DFT results

Mo(110), with half a layer of O in threefold hollows (2×1), then modified (added F: 7.2 per nm²), recoil ejection of MoO from the surface, kick along the outward normal to the group MoO as a whole with ligands that it shared with its neighbours, which has 10 Mo-Mo, 1 Mo-F, 1 Mo-O and 2 O-Mo bonds to the surface and whose Mo lies 1.42 Å below the highest atom, 1.12 nm² cell at 0 K, one trajectory after a recoil of 15.35 eV by r2SCAN molecular dynamics => polar ejection angle θ of MoF at the moment of escape 15 deg, lateral kinetic energy of MoF as it clears the surface 0.13 eV, kinetic energy of the MoF group about its centre of mass as it comes free 0.30 eV, substrate kinetic energy as MoF escapes from the surface 1.23 eV, largest substrate-atom displacement u_max at the instant the emitted MoF gets clear 1.24 Å
m-HfO2(-111) surface, modified from bare by replacing O with 2 F (0.8 nm⁻²), recoil ejection of HfF from the surface, kick along the outward normal to the group HfF as a whole with ligands that it shared with its neighbours, which has 6 Hf-O and 2 F-Hf bonds to the surface and whose Hf lies 1.59 Å below the highest atom, 1.31 nm² cell at 0 K, one trajectory after a recoil of 22.75 eV by r2SCAN molecular dynamics (remark: may be off, as the trajectory didn't conserve energy well) => polar ejection angle θ of HfFO2 at the moment of escape 21 deg, lateral kinetic energy of HfFO2 as it clears the surface 0.31 eV, kinetic energy of the HfFO2 group about its centre of mass as it comes free 0.76 eV, substrate kinetic energy as HfFO2 escapes from the surface 3.60 eV, largest substrate-atom displacement u_max at the instant the emitted HfFO2 gets clear 0.71 Å
rearranged form of amorphous InGaZnO4 with OH, then modified (added HCl: 1.7 per nm²), recoil ejection of GaCl from the surface, kick along the outward normal to the group GaCl as a whole, which has 3 Ga-O bonds to the surface and whose Ga lies 1.71 Å below the highest atom, 1.16 nm² cell at 0 K, one trajectory after a recoil of 9.045 eV by r2SCAN molecular dynamics (remark: may be off, as the trajectory didn't conserve energy well; a learned potential made the glass) => polar ejection angle θ of GaCl(OH)2 at the moment of escape 60 deg, lateral kinetic energy of GaCl(OH)2 as it clears the surface 0.71 eV, kinetic energy of the GaCl(OH)2 group about its centre of mass as it comes free 0.65 eV, substrate kinetic energy as GaCl(OH)2 escapes from the surface 1.34 eV, largest substrate-atom displacement u_max at the instant the emitted GaCl(OH)2 gets clear 1.32 Å